{"compound": "uncovered Mo(110) vs. NH2/NH-terminated amorphous Si3N4 (4.3 and 4.3 per nm² respectively)", "system": "initial uptake of Mo(CO)6 after the inhibitor butanoic acid (100 Pa; a layer with a one-molecule gap in each cell wherever it stays), p_precursor = 10 Pa", "method": "transition-state theory on optB88-vdW//r²SCAN+rVV10 (no better than guessing on published processes)", "remark": "r2SCAN+rVV10 missed its lab check on sticking probabilities; first steps on ideal surfaces, not a film's selectivity; one patch of a glass that a learned potential made; the limits are for a further step that takes 1 s or no time; the slab has a lower form; this approach missed its lab check on selectivity; uptake on Mo(110) is rough", "lower limit of log_10[R_uptake(Mo(110))/R_uptake(Si3N4)] at 150 °C": 5.6, "log10(uptake rate on Mo(110) / uptake rate on Si3N4) at 150 °C, upper limit": 10.6}